Computed values

Task: estimate the r2SCAN result for the monoclinic Tb3Si2S8I(001) surface (space group No. 15) (Si-terminated, with S beneath, from the bulk band edges) (remark: 4f levels left out).
Answer: electron affinity 3.9 eV

Q: What does r2SCAN with HSE06 band edges give for a La-site vacancy (VLa) in orthorhombic InLaS3 (space group No. 62) (remark: further charges may be stable)?
A: The transition level above valence band (+1/-1) is 0.26 eV, the transition level below conduction band (+1/-1) is 1.53 eV, the transition level above valence band (-1/-3) is 1.04 eV and the transition level below conduction band (-1/-3) is 0.76 eV.

Q: What does r2SCAN give for the (0001) surface of Ti5Si3C (space group P63/mcm) (ending in Ti2C over Ti3Si3 and, on the other side, ending in Ti3Si3 over Ti2C)?
A: The mean surface energy is 2.29 J/m² and the mean tensile surface stress averaged over directions is -0.1 N/m.

Task: estimate the r2SCAN+rVV10 result for the monoclinic C5H6O6U(011) surface (space group No. 14) (terminated by a half-occupied layer of O, with H beneath).
Answer: calculated gap at face 1.65 eV

Q: What does r2SCAN with HSE06 band edges give for substitutional Al on the Ge site (AlGe) in wurtz-stannite CdAg2GeS4 (in the growth that favours it most) (remark: further charges may be stable)?
A: The formation energy with Fermi level in mid gap is 0.29 eV.

Task: estimate the r2SCAN result for the monoclinic La2Si3O9(001) surface (space group No. 12) (terminated by a half-occupied layer of O, with 2 O and Si beneath).
Answer: filled surface states above valence top 0.60 eV and tensile surface stress averaged over directions 1.6 N/m

Q: What does r2SCAN give for the tetragonal V3As2(110) surface (space group No. 83) (terminated by a half-occupied layer of V, with 2 As beneath)?
A: The mean surface energy is 1.40 J/m² and the mean tensile surface stress averaged over directions is -0.7 N/m.

Task: estimate the r2SCAN+rVV10 result for the (001) surface of BiS2 (space group C2/m) (ending in S over Bi, S and S, from the bulk band edges).
Answer: electron affinity 3.9 eV

Q: What does r2SCAN give for the triclinic In5Ba5O12(011) surface (space group No. 2) (terminated by a half-occupied layer of In, with BaO2, In and O beneath)?
A: The tensile surface stress averaged over directions is 0.6 N/m.

Q: What does r2SCAN with HSE06 band edges give for a Na-site vacancy (v_Na) in monoclinic VNaO2F2 (space group No. 4)?
A: The zero phonon line (electron capture at charge 0) is 2.69 eV, the relaxation energy (electron capture at charge 0) is 1.71 eV, the mean phonon energy (electron capture at charge 0) is 57 meV, the lower bound on the Huang Rhys factor (electron capture at charge 0) is 30.2, the classical barrier to nonradiative capture (electron capture at charge 0) is 0.14 eV and the emission peak if radiative (electron capture at charge 0) is 0.99 eV.

Q: What does r2SCAN+rVV10 with HSE06 band edges give for antisite Sb on the Al sublattice (SbAl) in cubic ordered AlSb0.75As0.25 (space group No. 215) (in the growth that favours it most) (remark: further charges may be stable)?
A: The formation energy with Fermi level in mid gap is 1.49 eV.

Q: What does HSE06 give for the triclinic Ga2ZnTeS3(001) surface (space group No. 1) (terminated by a half-occupied layer of Ga, with 2 S beneath, from the bulk band edges)?
A: The ionization energy is 6.9 eV.

Task: estimate the r2SCAN result for a (201) slab of cubic Tm2O3 (thulium(III) oxide) (space group No. 206) (terminated by O (out of TmO2), with Tm, TmO (out of TmO2) and 2 O beneath) (remark: 4f levels left out).
Answer: filled surface states above valence top 1.42 eV, empty surface states below conduction bottom 1.68 eV and tensile surface stress averaged over directions -0.5 N/m

Q: What does r2SCAN give for the orthorhombic Ni4YSi(010) surface (space group No. 65) (Ni-terminated, with 2 Ni beneath)?
A: The work function is 4.9 eV.

Q: What does PBE0 give for substitutional Y on the Ge site (YGe) in α-quartz germania (remark: Y_Ge can rearrange into a lower defect)?
A: The transition level above valence band (0/-1) is 2.15 eV.

Task: estimate the r2SCAN result for the orthorhombic GaPtNd(101) surface (space group No. 62) (NdPt-terminated, with Nd beneath).
Answer: outer atoms move out from slab middle (Pt) -0.43 Å and outer atoms move out from slab middle (Nd) -0.12 Å